Crystal & System & Method & Remark & Result \\
\hline
alpha-quartz SiO$_{2}$(0001) carrying 9.7 geminal silanols per square nanometre & band of the torsion of OH bonded to Si (one mode per cell) at the reacting site after the step O-H* + SiMe3(NMe2) → O-SiMe3* + HNMe2, supercell cross-section 1.4 nm² & DFT (PBEsol) & not checked against measurements; the product may have lower forms; less sure, as it couples to atoms that were held; rough, from few k-points & IR band intensity per simulation cell (sum over both field directions parallel to the surface) 43 km/mol \\
hydroxylated α-Al$_{2}$O$_{3}$(0001) surface with 15.3 bridging OH groups per nm² & band of the O-H stretch of weakly hydrogen-bonded OH bonded to two Al (one mode per cell) at the reacting site after the step O-H* + MoOCl4 → O-MoOCl3* + HCl, supercell cross-section 1.4 nm² & DFT (PBEsol) & not checked against measurements; the product may have lower forms & IR intensity per cell with the field normal to the surface 82 km/mol \\
Si(111)–OH at 100% coverage of the Si atop sites & band of the antisymmetric Si-C stretch of CH3 bonded to Si (mixed with the rock of CH3 bonded to Si; 2 modes per cell) at the reacting site after the step O-H* + SiMe3(NMe2) → O-SiMe3* + HNMe2, supercell cross-section 1.2 nm² & DFT (PBEsol) & not checked against measurements; an idealized termination; the product may have lower forms; rough, from few k-points & IR band intensity per simulation cell (sum over both field directions parallel to the surface) 1.5 km/mol \\
β-Si$_{3}$N$_{4}$(0001) with 6.0 NH$_{2}$/nm² and 6.0 NH/nm² & band of the rock of NH2 bonded to Si (the 2nd highest in wavenumber of 3 such; one mode per cell) at the reacting site after the step N-H* + Hf(NMe2)4 → N-Hf(NMe2)3* + HNMe2, supercell cross-section 1.5 nm² & DFT (PBEsol) & not checked against measurements; the product may have lower forms; rough, from few k-points & IR band intensity per simulation cell (sum over both field directions parallel to the surface) 96 km/mol \\
clean Ru(0001) & band of the Si-H stretch of SiH bonded to three Ru (one mode per cell) at the reacting site before the step Cl* + SiH3* → SiH3Cl (earlier: SiH3Cl dissociates at its bond to Cl), supercell cross-section 1.0 nm² & rev-vdW-DF2 & not checked against measurements & IR intensity per cell with the field normal to the surface 26 km/mol \\
bare Ge(100), with buckled dimers (p(2×2)) & band of the C-H stretch of CH3 bonded to C (one mode per cell) at the reacting site after the step Hf(NEtMe)4 → Hf(NEtMe)3* + NEtMe*, 1.3 nm² cell & r²SCAN+rVV10 & not checked against measurements; the product may have lower forms & IR intensity per cell with the field normal to the surface 8.6 km/mol \\
otherwise H-covered 3C-SiC(001)-2×1 & band of the bend of SiH bonded to two C and Si (the higher in wavenumber of 2 such; one mode per cell) beside the reacting site before the step C2H2(g) → C2H2* (at the two atoms of one dimer (bare Si and bare Si)), 1.5 nm² cell & DFT (PBEsol) & not checked against measurements; less sure, as it couples to atoms that were held; rough, from few k-points & IR band intensity per simulation cell (sum over both field directions parallel to the surface) 310 km/mol \\
clean Mo(110) & band of the C-H stretch of CH3 bonded to three Mo (one mode per cell) at the reacting site after the step OMe* → O* + CH3* (earlier: OMe is adsorbed alone), supercell cross-section 1.1 nm² & DFT (PBEsol) & not checked against measurements; the product may have lower forms & IR intensity per cell with the field normal to the surface 0.1 km/mol \\
amorphous InGaZnO$_{4}$ with a surface OH density of 6.9 nm⁻² & band of the Hf-Cl stretch of Cl bonded to Hf (the lower in wavenumber of 2 such; one mode per cell) at the reacting site before the step O-H* + O-HfCl3* → (O)2HfCl2* + HCl (earlier: HfCl4 binds at O-H and loses Cl as HCl), supercell cross-section 1.2 nm² & DFT (PBEsol) & not checked against measurements; one small patch, and a learned potential made the glass; less sure, as it couples to atoms that were held & IR intensity per cell with the field normal to the surface 2.7 km/mol \\
hydroxylated m-HfO$_{2}$($\bar{1}$11) surface (OH coverage: 2.3 nm⁻² terminal, 2.3 nm⁻² bridging) & band of the Hf-O stretch of O bonded to two Hf and Ru (mixed with the antisymmetric Hf-O stretch of O bonded to three Hf and Ru; Ru-O stretch of O bonded to two Hf and Ru; the higher in wavenumber of 2 such; one mode per cell) at the reacting site after the step O-H* + RuCp2 → O-Ru(C5H5)* + CpH, supercell cross-section 1.3 nm² & DFT (PBEsol) & not checked against measurements; the product may have lower forms; less sure, as it couples to atoms that were held; rough, from few k-points & IR band intensity per simulation cell (sum over both field directions parallel to the surface) 200 km/mol \\
AlN(10$\bar{1}$0) surface with each top-layer Al capped by one NH$_{2}$ and each top-layer N by one H & band of the bend of NH bonded to Al and Si (one mode per cell) at the reacting site after the step N-H* + SiMe3(NMe2) → N-SiMe3* + HNMe2, supercell cross-section 0.9 nm² & DFT (PBEsol) & not checked against measurements; the product may have lower forms; rough, from few k-points & IR band intensity per simulation cell (sum over both field directions parallel to the surface) 2.7 km/mol \\
Si$_{0.5}$Ge$_{0.5}$(100), with OH on each dimer's Si and H on its Ge, on alternate sides of the row & band of the symmetric Hf-N stretch of N bonded to two C and Hf (mixed with the rock of CH3 bonded to N; symmetric N-C stretch of CH3 bonded to N; one mode per cell) at the reacting site after the step O-H* + Hf(NMe2)4 → O-Hf(NMe2)3* + HNMe2, supercell cross-section 1.2 nm² & DFT (PBEsol) & not checked against measurements; one random arrangement of the alloy; the product may have lower forms; rough, from few k-points & IR band intensity per simulation cell (sum over both field directions parallel to the surface) 5.9 km/mol \\
clean Ir(111) & band of the bend of IrH bonded to 9 Ir (mixed with the rock of GeH3 bonded to Ir; the higher in wavenumber of 2 such; one mode per cell) at the reacting site after the step GeH4 → GeH3* + H*, supercell cross-section 1.0 nm² & r²SCAN+rVV10 & not checked against measurements; the product may have lower forms & IR intensity per cell with the field normal to the surface 0.4 km/mol \\
diamond C(111):H surface (one H per top-layer C) & band of the bend of CH bonded to three C (mixed with the motion of the slab's own bonds; 10 modes per cell) at the reacting site before the step C-H* + Hf(NMe2)4 → C-Hf(NMe2)3* + HNMe2, supercell cross-section 0.9 nm² & DFT (PBEsol) & not checked against measurements & IR intensity per cell with the field normal to the surface 0.0 km/mol \\
bare Rh(111) & band of the up-and-down vibration of H bonded to three Rh (4 modes per cell) at the reacting site after the step SiH3* → SiH2* + H* (earlier: SiH4 dissociates at its bond to H), 1.0 nm² cell & r²SCAN+rVV10 & not checked against measurements; two H had left the Si atom beforehand, which the equation doesn't show; the product may have lower forms & IR intensity per cell with the field normal to the surface 0.7 km/mol \\